DFT results

Task: estimate the PBE+D3(BJ) result for BiVSe4 in P-6m2.
Answer: density ρ 6.932 g/cm³, average nearest-neighbor distance 2.714 Å, unit-cell edge length a 3.502 Å, cell parameter along the c axis 12.99 Å and ⟨d_NN⟩ (Bi site, 6-fold coordination) 2.887 Å

Task: estimate the DFT-PBE result for ordered Sn₀.₁₂₅Si₀.₈₇₅C in Pm, monoclinic (under biaxial strain of -1.5% in the (001) plane).
Answer: hole eff. mass (directional harmonic avg.) 0.665 m_0, elastic strain energy 8.572 meV/atom and mean in-plane stress σ_∥ (positive = tensile) -8.339 GPa

Task: estimate the HSE06@PBE result for ZnSiO₃ in C2/m, monoclinic.
Answer: calculated band-gap energy 4.38 eV

Task: estimate the PBE+U result for BaPr2Mn3O9 in C2/m.
Answer: unit-cell edge length a 9.692 Å, b-axis lattice constant 5.573 Å, cell parameter along the c axis 13.68 Å and conventional unit-cell parameter β 90.80 °

Q: What does PET-MAD-S 1.6 (machine-learned potential) give for Mo₂Sn₂N₅F₅ in Pm, monoclinic ([001], [010] shear strain component = +0.75%) (remark: doubtful: the cells may differ in a second way, such as a distortion that only some of them made, so their differences needn't come from the stated change)?
A: The elastic strain energy is -35.99 meV/atom and the tangential stress is 0.116 GPa.

Task: estimate the SCAN result for Ta₂BaLi₂O₇ in I4/mmm, tetragonal (-1.5% strain applied along the [110] axis).
Answer: hole eff. mass (directional harmonic avg.) 1.415 m_0

Task: estimate the DFT (LDA) result for Zn₃Pb₃S₅Se in P3m1, trigonal (remark: doubtful: it includes the strain energy of another functional's geometry).
Answer: formation enthalpy -0.55 eV/atom

Task: estimate the DFT (LDA) result for SnSi3O8 in C2.
Answer: min. Si–1NN distance 1.612 Å and d_max from Si to its first coordination shell 1.630 Å